Computed values

CsHgCl3 (Pm-3m, No. 221), cell parameters taken from CsPbCl3 / MACE-MPA-0 (machine-learned potential) (remark: doubtful: a control may not isolate what it is meant to, or may not be quite as described) / stiffness matrix element C44 9.02 GPa
Cd5ZnSe4Te2 (P3m1, No. 156) / SOGGA / stiffness matrix element C44 11.94 GPa / VRH Poisson's ratio 0.371 / speed of sound (longitudinal, polycrystalline) 3.442 km s⁻¹ / vt (polycrystal) 1.558 km s⁻¹ / Debye temperature from elastic constants 170.6 K
LiNbO3 (R-3c, No. 167), cell parameters taken from LiUO3 / SevenNet-l3i5 (machine-learned potential) / stiffness matrix element C44 93.39 GPa / VRH Poisson's ratio 0.080 / speed of sound (longitudinal, polycrystalline) 6.487 km s⁻¹ / vt (polycrystal) 4.383 km s⁻¹ / Debye temperature from elastic constants 603.1 K [measured: unstrained LiNbO3 (R3c): Poisson's ratio 0.25, longitudinal speed of sound 6570 m/s, or 6.57 km/s, transverse speed of sound 3600 m/s, or 3.6 km/s (single crystal, quasi-shear wave, about 5 deg from Z axis in Y-Z plane), Debye temperature 583 K (4 to 10 K, calorimetric, niobium-rich crystal, heat capacity)]
CsKPb2As2 (P3m1, No. 156) / PET-OMat-S+D3(BJ) (machine-learned potential) / stiffness matrix element C44 15.31 GPa / VRH Poisson's ratio 0.268 / speed of sound (longitudinal, polycrystalline) 2.601 km s⁻¹ / vt (polycrystal) 1.466 km s⁻¹ / Debye temperature from elastic constants 148.6 K
Pd5Mn2Sb (I4/mmm, No. 139) / PET-OMat-S (machine-learned potential) (remark: not the ground state) / stiffness matrix element C44 54.50 GPa / VRH Poisson's ratio 0.356 / speed of sound (longitudinal, polycrystalline) 4.190 km s⁻¹ / vt (polycrystal) 1.982 km s⁻¹ / Debye temperature from elastic constants 264.3 K
Ir4Ag3 (I4/mmm, No. 139) / SevenNet-l3i5 (machine-learned potential) / stiffness matrix element C44 44.46 GPa / VRH Poisson's ratio 0.358 / speed of sound (longitudinal, polycrystalline) 3.967 km s⁻¹ / vt (polycrystal) 1.866 km s⁻¹ / Debye temperature from elastic constants 247.9 K
SrAuS2 (R-3m) / DFT (r2SCAN) (remark: doubtful: the cell's symmetry or starting geometry may have kept it from a lower structure) / stiffness matrix element C44 -1.95 GPa
Ni2Ir2GeSi (P4/mmm) / MACE-MPA-0 (machine-learned potential) / stiffness matrix element C44 40.36 GPa / VRH Poisson's ratio 0.358 / speed of sound (longitudinal, polycrystalline) 4.743 km s⁻¹ / vt (polycrystal) 2.229 km s⁻¹ / Debye temperature from elastic constants 306.2 K
Sc6Ni2Ga3Sn (I4mm, No. 107) / MACE-MPA-0 (machine-learned potential) / stiffness matrix element C44 42.94 GPa / VRH Poisson's ratio 0.344 / speed of sound (longitudinal, polycrystalline) 4.702 km s⁻¹ / vt (polycrystal) 2.291 km s⁻¹ / Debye temperature from elastic constants 289.0 K
Al3NiRh (P3m1, No. 156) / PET-OMat-S (machine-learned potential) / stiffness matrix element C44 65.37 GPa / VRH Poisson's ratio 0.297 / speed of sound (longitudinal, polycrystalline) 6.388 km s⁻¹ / vt (polycrystal) 3.430 km s⁻¹ / Debye temperature from elastic constants 464.8 K
AlB6Sb7 (R3) / PET-OMat-S (machine-learned potential) / stiffness matrix element C44 61.75 GPa / VRH Poisson's ratio 0.196 / theoretical Vickers hardness (Hv, empirical model) 9.981 GPa / speed of sound (longitudinal, polycrystalline) 5.565 km s⁻¹ / vt (polycrystal) 3.424 km s⁻¹ / Debye temperature from elastic constants 415.4 K
Mn3Se4 (Fd-3m, No. 227) / DFT-PBEsol / stiffness matrix element C44 23.91 GPa / highest spin magnetic moment among all atomic sites 3.579 μ_B / VRH Poisson's ratio 0.354